Computed values

crystal & symmetry & functional & bulk modulus [GPa] \\
\hline
Co$_{3}$Ni$_{4}$ZnGa$_{4}$ & P4/mmm, tetragonal & DFT (r2SCAN) & 174 \\
Ca$_{3}$SnSe$_{4}$ & Pm-3m, cubic & r²SCAN+rVV10 & 55 \\
Zn$_{7}$Al$_{22}$O$_{40}$ & P1, triclinic & DFT (r2SCAN) & 209 \\
Be$_{31}$ZnC$_{16}$ & I-43m, cubic & DFT (r2SCAN) & 204 \\
Nd$_{6}$Mg$_{23}$Si & Fm-3m, cubic & DFT (r2SCAN) & 42 \\
ScAl$_{2}$N$_{3}$ & Immm, orthorhombic & DFT (r2SCAN) & 244 \\
HfMo$_{3}$C$_{3}$ & Pm-3m, cubic & DFT (r2SCAN) & 297 \\
Ca5O4S & R-3m & DFT (r2SCAN) & 100 \\
Ba5Ta4O15 & P-3m1 & DFT (r2SCAN) & 128 \\
Ca$_{4}$NiAu$_{3}$ & Cm, monoclinic & DFT (r2SCAN) & 51 \\
Ba$_{2}$BiGaO$_{6}$ & Fm-3m, cubic & r²SCAN+rVV10 & 143 \\
Tl2Ti2O5 & C2/m & r²SCAN+U+rVV10 & 75 \\